{"compound": "amorphous Al2O3 on amorphous In3GaZn2O8", "system": "W on In's site with added H (charge +3; spin moment 1 μB; 7.0 Å into the amorphous In3GaZn2O8 from the interface; nearest its centre are O at 1.0 Å, H at 1.5 Å and W at 1.5 Å) in a stack", "method": "PBEsol on HSE06 geometries", "remark": "atoms' shifts narrowly missed their lab check; one small model of the interface; includes a wider rearrangement of the stack", "defect-induced initial-state O 1s CLS of a single atom at 1.0 Å from the centre of the defect [eV]": 1.71, "defect-induced ΔEB(O 1s) (initial state, one atom 2.2 Å from the defect center, lower of 2 distinct values there) [eV]": 1.17, "change in O 1s binding energy on introducing the defect (initial-state model, single atom, higher in value of 2 kinds of site 2.2 Å from the defect centre) [eV]": 2.16, "defect-induced initial-state O 1s CLS of a single atom at 2.4 Å from the centre of the defect [eV]": 1.90, "defect-induced initial-state O 1s CLS of a single atom at 2.6 Å from the centre of the defect [eV]": 1.33, "initial-state In 3d core-electron binding energy shift (ΔCEBE) induced by the defect on one atom lying 2.8 Å from its centre, the 3rd of 3 classes at that radius from highest to lowest value [eV]": 0.86}
{"compound": "orthorhombic Hf0.5Zr0.5O2(100) film on an amorphous SiO2 substrate", "system": "O vacancy (charge +2; 4.5 Å into the orthorhombic Hf0.5Zr0.5O2 from the interface; nearest its centre are O at 2.1 Å, O at 2.3 Å and Zr at 2.3 Å) in a stack", "method": "PBEsol on HSE06 geometries", "remark": "atoms' shifts narrowly missed their lab check; one small model of the interface; the alloy is an ordered stand-in", "defect-induced initial-state O 1s CLS of a single atom at 3.3 Å from the centre of the defect [eV]": 0.21, "defect-induced initial-state Hf 4f CLS of a single atom at 3.4 Å from the centre of the defect [eV]": 0.18, "defect-induced initial-state O 1s CLS of a single atom at 3.4 Å from the centre of the defect [eV]": 0.20, "defect-induced initial-state Zr 3d CLS of a single atom at 3.5 Å from the centre of the defect [eV]": 0.39}
{"compound": "SiO2/Si(001)", "system": "O dangling bond (backed by one Si) with added OH (charge 0; 3.0 Å into the amorphous SiO2 from the interface; nearest its centre are O at 0.5 Å, H at 0.9 Å and O at 1.1 Å) in a stack", "method": "PBEsol on HSE06 geometries", "remark": "atoms' shifts narrowly missed their lab check; one small model of the interface", "change in O 1s binding energy on introducing the defect (initial-state model, single atom, higher in value of 2 kinds of site 3.1 Å from the defect centre) [eV]": 0.13, "defect-induced initial-state O 1s CLS of a single atom at 3.4 Å from the centre of the defect [eV]": 0.17, "defect-induced ΔEB(Si 2p) (initial state, one atom 3.5 Å from the defect center, lower of 2 distinct values there) [eV]": -0.13, "change in Si 2p binding energy on introducing the defect (initial-state model, single atom, higher in value of 2 kinds of site 3.5 Å from the defect centre) [eV]": -0.07, "defect-induced initial-state O 1s CLS of a single atom at 3.6 Å from the centre of the defect [eV]": -0.13, "defect-induced initial-state Si 2p CLS of a single atom at 3.6 Å from the centre of the defect [eV]": -0.11}
{"compound": "amorphous HfO2 on an amorphous SiO2 substrate", "system": "interstitial O (charge +1; spin moment 1 μB; 0.6 Å into the amorphous HfO2 from the interface; nearest its centre are O at 0.0 Å, O at 1.3 Å and Hf at 2.4 Å) in a stack", "method": "PBEsol on HSE06 geometries", "remark": "atoms' shifts narrowly missed their lab check; one small model of the interface; a lower structure may be missing", "defect-induced initial-state O 1s CLS of a single atom at 3.5 Å from the centre of the defect [eV]": 1.01, "defect-induced initial-state O 1s CLS of a single atom at 3.6 Å from the centre of the defect [eV]": 1.16, "defect-induced initial-state O 1s CLS of a single atom at 3.7 Å from the centre of the defect [eV]": 0.23, "defect-induced initial-state Hf 4f CLS of a single atom at 3.8 Å from the centre of the defect [eV]": 0.31}
{"compound": "amorphous Al2O3 capacitor with TiN(001) electrodes and 5.2 excess O atoms per nm²", "system": "interstitial O (1.7 Å into the amorphous Al2O3 from the electrode's outer plane; nearest its centre are O at 0.0 Å, Al at 1.7 Å and Ti at 1.7 Å) in a stack", "method": "PBEsol on r2SCAN geometries", "remark": "atoms' shifts narrowly missed their lab check; one small model of the interface; the stack has a lower, rebuilt form; includes a wider rearrangement of the stack; atoms move off their sites", "initial-state ΔBE(O 1s) due to the defect (single atom, highest ΔBE of 4 site types 2.8 Å from defect center) [eV]": 0.17, "defect-induced initial-state N 1s CLS of a single atom at 2.8 Å from the centre of the defect [eV]": -0.51, "defect-induced ΔEB(O 1s) (initial state, one atom 2.9 Å from the defect center, lower of 2 distinct values there) [eV]": 0.16, "change in O 1s binding energy on introducing the defect (initial-state model, single atom, higher in value of 2 kinds of site 2.9 Å from the defect centre) [eV]": 0.24, "defect-induced initial-state N 1s CLS of a single atom at 3.0 Å from the centre of the defect [eV]": -0.51, "defect-induced initial-state N 1s CLS of a single atom at 3.1 Å from the centre of the defect [eV]": -0.43}
{"compound": "SiO2 on the polar faces of 4H-SiC (model 3)", "system": "Si dangling bond (backed by three C) with P in place of the Si (charge +1; spin moment 1 μB; 0.8 Å into the 4H-SiC from the interface at the Si face (0001) of 4H-SiC; nearest its centre are P at 0.0 Å, C at 1.8 Å and C at 1.8 Å) in a stack", "method": "PBEsol on HSE06 geometries", "remark": "atoms' shifts narrowly missed their lab check; one small model of the interface", "defect-induced initial-state O 1s CLS of a single atom at 3.4 Å from the centre of the defect [eV]": 0.50, "defect-induced C 1s XPS binding energy shift in the initial-state approximation, averaged over 2 atoms located 3.5 Å from the center of the defect [eV]": 0.47}